Compound & Symmetry & System & Method & Remark & Result \\
\hline
Y2Co4Si3P & P4mm & spins ferromagnetic & HSE06 hybrid DFT & - & electronic density of states near the Fermi level (within about 0.2 eV) 0.239 states/eV per atom; spin polarization near E$_{F}$ 21.46 %; largest local magnetic moment (spin contribution) 0.865 μ_B \\
Zr$_{3}$VGa$_{2}$C$_{2}$ & P$\bar{3}$m1 & - & PET-OMat-S (machine-learned potential) & - & elastic stiffness c44 85.98 GPa; polycrystalline Poisson's ratio ν (Hill average) 0.231; isotropic aggregate V$_{P}$ 6.023 km s⁻¹; speed of sound (shear waves, polycrystal) 3.562 km s⁻¹; elastic-constant Debye temperature T$_{D}$ 467.7 K \\
Be$_{4}$HgTe$_{5}$ & I$\bar{4}$m2 & - & MGGAC & - & strong-absorption onset (α = 10 μm⁻¹) 2.943 eV; reflectance at 589 nm 22.35 %; n at 589 nm 2.793; imaginary part of the refractive index at 589 nm 0.000; n at 193 nm 2.317; imaginary part of the refractive index at 193 nm 2.954 \\
CS2 & Pbcn & - & rVV10 & doubtful & conduction-band effective mass 1.23 m_e \\
Sc$_{2}$Pt$_{8}$P & P4/mmm & at 4.5 GPa & GGA-PBEsol & - & calculated bandgap energy 0.00 eV \\
IrB (iridium monoboride) & Cmcm & +3% biaxial strain in the (010) plane & MACE-MPA-0 (machine-learned potential) & - & elastic strain energy 26.99 meV atom⁻¹; average in-plane stress (σ$_{xx}$ + σ$_{yy}$)/2 (tensile > 0) 12.60 GPa \\
Co$_{2}$GaGe & Fm$\bar{3}$m & +0.75% uniaxial strain along [111] & PET-OMat-S (machine-learned potential) & - & elastic strain energy 0.287 meV atom⁻¹; uniaxial stress σ (positive in tension) 0.978 GPa \\
PtTl$_{2}$F$_{6}$ & P$\bar{3}$m1 & - & r2SCAN meta-GGA & doubtful: two programs disagree under PBEsol & shortest Tl–neighbor distance in the first coordination shell 2.902 Å \\
La$_{2}$Au$_{2}$Cu & C2/m & - & r2SCAN meta-GGA & - & heat of formation -0.70 eV atom⁻¹ \\
Ga$_{3}$AlN$_{3}$P & R3m & -0.5% biaxial strain in the (0001) plane & SevenNet-l3i5+D3(BJ) (machine-learned potential) & - & V/N 12.8 Å³/atom \\
BaRhBiO$_{6}$ & P$\bar{3}$1c & - & GGA-PBEsol & - & net spin moment 0.22 μB per atom \\
C$_{14}$H$_{16}$Cl$_{2}$N$_{2}$O$_{6}$ & P$\bar{1}$ & +2.4% biaxial strain in the (100) plane, other dimensions held & r²SCAN+D3(BJ) & - & average nearest-neighbor distance ⟨d$_{NN}$⟩ 1.161 Å; shortest C–neighbor distance in the first coordination shell 1.087 Å; largest C–ligand distance in the first coordination shell 1.515 Å \\
LuYMg$_{6}$ & P4/mmm & - & GGA-PBEsol & - & calculated bandgap energy 0.00 eV \\
CaNiSn & P4/nmm & +1% uniaxial strain along [001] & r2SCAN meta-GGA & - & V/N 22.6 Å³/atom \\
Y$_{2}$PdAu$_{3}$Ga$_{4}$ & P$\bar{4}$m2 & on the lattice of Y2PdCu3Ga4 & PET-OMat-S (machine-learned potential) & - & B$_{0}$ 166 GPa \\
Al5Ga3Sb4As4 & Cm & - & CAM-B3LYP & - & calculated minimum direct band gap 2.988 eV \\
TiRh$_{3}$ & P6$_{3}$/mmc & - & HSE06 hybrid DFT & doubtful: it includes the strain energy of another functional's geometry & heat of formation -0.77 eV atom⁻¹ \\
YSc$_{3}$O$_{6}$ & R$\bar{3}$ & - & WC & doubtful & harmonic mean of the directional hole effective masses 2.189 m_e \\
ZrV2WN2 & I-4m2 & - & GGA-PBEsol & - & electronic density of states near the Fermi level (within about 0.4 eV) 0.498 states/eV per atom; highest Γ-point phonon frequency of the simulation cell 623.1 cm⁻¹; total-energy difference E − E(ordered P4mm) -86.21 meV atom⁻¹ \\
Ti$_{2}$Pt$_{3}$S$_{5}$Se$_{5}$ & P3m1 & - & DFT-LDA & - & electronic density of states near the Fermi level (within about 0.4 eV) 0.254 states/eV per atom \\
La$_{2}$PdPtIn$_{2}$N$_{2}$ & P2$_{1}$/m & - & PET-OMat-S (machine-learned potential) & - & V/N 20.1 Å³/atom \\
La$_{3}$Cd$_{2}$Sn$_{4}$ & C2/m & - & PET-OMAD-S (machine-learned potential) & - & V/N 28.2 Å³/atom \\
CaSiP2O8 & C2/c & -2.4% uniaxial strain along [001] & r2SCAN meta-GGA & - & largest P–ligand distance in the first coordination shell 1.553 Å; average strain perpendicular to the loading direction 0.443 % \\
AsSbSTe2 & Imm2 & - & SevenNet-l3i5 (machine-learned potential) & without LO-TO splitting & ω$_{max}$(Γ) 215 cm⁻¹ \\